Simulation summary

PBEsol run on ordered FeSi0.25Ge0.75 (Im-3m, No. 229) finished: average volume per atom = 11 Å³/atom
PET-MAD-S 1.6 (machine-learned potential) run on Au4In4SnBi3 (Pm, No. 6) finished: average volume per atom = 26 Å³/atom
PET-OMAD-S (machine-learned potential) run on TaRh2 (Pnma, No. 62) finished: average volume per atom = 15 Å³/atom
HSE06 run on Ba3As2O2Se6 (P-3m1) finished: average volume per atom = 29 Å³/atom